DFT results

non-crystalline In-Zn oxide of metal composition In:Zn = 1:3, H atom (of a hydroxyl; nearest O at 0.972 and 2.00 Å; its O has Zn at 2.06 Å (which has 4 O), Zn at 2.07 Å (4 O), Zn at 2.12 Å (4 O)) at interstitial H (charge +1; as a hydroxyl; nearest metals Zn at 2.3 Å, Zn at 2.4 Å, Zn at 2.5 Å, Zn at 2.8 Å and In at 3.3 Å) by HSE06 on r2SCAN geometries (remark: such values missed their lab check, which had only other elements; a learned potential made the glass; includes a lasting rearrangement of the glass) -> quadrupolar coupling C_Q(²H) 0.284 MHz, ηQ 0.06
non-crystalline In-Zn oxide of metal composition In:Zn = 2:1, H atom (neighbours In at 1.84 Å (which has 5 O), In at 1.96 Å (5 O); nearest O at 2.72 and 2.77 Å) at interstitial H (charge -1; as H on metal; nearest metals In at 1.8 Å, In at 2.0 Å, Zn at 2.9 Å, Zn at 3.1 Å and In at 3.4 Å) by r²SCAN (remark: such values missed their lab check, which had only other elements; a learned potential made the glass; usually not the lowest form at this charge) -> quadrupolar coupling C_Q(²H) 0.067 MHz, ηQ 0.07